* Cr₃Rh₇(100) surface (C2/m, No. 12): DFT-r2SCAN surface energy 2.39 J/m²